We ran TM on gallium replacing zinc in ZnNi3C (Pm-3m, #221) (1-in-8 replacement) and found that its DOS near EF (about ±0.4 eV) is 0.677 states/eV per atom.
When Pd6La2B (R-3m, #166) is calculated with WC, the DOS near EF (about ±0.4 eV) is 0.322 states/eV per atom.
When zirconium replacing hafnium in AlTi5HfC3 (R3m, #160) (1-in-4 replacement) is calculated with DFT-PBEsol, the DOS near EF (about ±0.4 eV) is 0.517 states/eV per atom.
When Al10CuMo (P-1, #2) is calculated with hybrid DFT (HSE06), the DOS near EF (about ±0.4 eV) is 0.410 states/eV per atom.
When tantalum replacing niobium in Co9WNb2 (P4/mmm, #123) (1-in-8 replacement) is calculated with SG4, the DOS near EF (about ±0.4 eV) is 0.973 states/eV per atom.
We ran DFT-PBEsol on Mn substituting for W in Nb6WRh (Pm-3) (1 in 4) and found that its DOS near EF (about ±0.4 eV) is 0.995 states/eV per atom.
When Cu substituting for Pd in Pt5Pd3 (R-3m) (1 in 12) is calculated with DFT (r2SCAN), the DOS near EF (about ±0.4 eV) is 1.470 states/eV per atom.
We ran DFT-PBEsol on Al5CuAg2 (Cmmm, #65) and found that its DOS near EF (about ±0.4 eV) is 0.361 states/eV per atom.
We ran DFT-PBEsol on neutral copper on the manganese site in Cu2MnO5 (C2/m, #12) (calculated in a cell of 32 atoms) and found that its DOS near EF (about ±0.4 eV) is 0.572 states/eV per atom.
When Ga2Y3Ge2 (C2/m, #12) is calculated with DFT-PBEsol, the DOS near EF (about ±0.4 eV) is 0.544 states/eV per atom, the shear modulus (VRH average) is 49.82 GPa, the polycrystalline Young's modulus (Hill) is 124.1 GPa, the Poisson's ratio (Voigt–Reuss–Hill average) is 0.245, the longitudinal wave velocity of the polycrystalline aggregate is 4.918 km s⁻¹ and the polycrystalline transverse sound velocity is 2.857 km s⁻¹.
We ran DFT-PBEsol on a neutral strontium vacancy in InZn3Pd4Sr2 (P-4m2, #115) (calculated in a cell of 30 atoms) and found that its DOS near EF (about ±0.4 eV) is 0.361 states/eV per atom.
When a neutral germanium vacancy in Ta5BGe3 (P63/mcm, #193) (calculated in a cell of 36 atoms) is calculated with DFT-PBEsol, the DOS near EF (about ±0.4 eV) is 0.419 states/eV per atom.
When palladium replacing silver (site 3 of 4) in Ag8Ba3 (Immm, #71) (6.25% Pd-doped) is calculated with BEEF-vdW, the DOS near EF (about ±0.4 eV) is 0.375 states/eV per atom.
We ran DFT (r2SCAN) on CoZrScGe2 (C2/m, #12) and found that its DOS near EF (about ±0.4 eV) is 0.557 states/eV per atom.
When A15 AuV3 is calculated with r2SCAN+D3(BJ)-ATM, the DOS near EF (about ±0.4 eV) is 1.326 states/eV per atom.
We ran r2SCAN+D3(BJ) on MoWTa2S8 (P-6m2, #187) and found that its DOS near EF (about ±0.4 eV) is 0.326 states/eV per atom.
When Sn substituting for In in ScZr9In2 (P4/mmm) (1 in 4) is calculated with DFT (LDA), the DOS near EF (about ±0.4 eV) is 1.216 states/eV per atom.
When tungsten replacing palladium in PdTa (P4/nmm, #129) (25% W-doped) is calculated with v2-sregTM, the DOS near EF (about ±0.4 eV) is 0.746 states/eV per atom.
When Pt9VSc2 (P4/mmm, #123) is calculated with DFT (r2SCAN), the DOS near EF (about ±0.4 eV) is 0.595 states/eV per atom and the spin polarization around the Fermi energy is 22.09 %.
We ran DFT (r2SCAN) on a neutral phosphorus vacancy in Pd4YP2 (P42/mnm, #136) (calculated in a cell of 28 atoms) and found that its DOS near EF (about ±0.4 eV) is 0.544 states/eV per atom.
We ran DFT (LDA) on a neutral C interstitial in Hf4Mn (I4/m) (25-atom cell) and found that its DOS near EF (about ±0.4 eV) is 0.984 states/eV per atom.
We ran r2SCAN-L on Au substituting for Ru in Ru2IrCuAl2 (P4/mmm) (1 in 8) and found that its DOS near EF (about ±0.4 eV) is 0.813 states/eV per atom.
We ran DFT (r2SCAN) on Sn substituting for In in Pd3Cu2In (C2/m) (1 in 6) and found that its DOS near EF (about ±0.4 eV) is 0.289 states/eV per atom.
When nitrogen replacing selenium (next to 1 Ta and 2 W) in WNbTa2Se8 (Pmm2, #25) (1-in-16 replacement) is calculated with r2SCAN-L, the DOS near EF (about ±0.4 eV) is 0.530 states/eV per atom.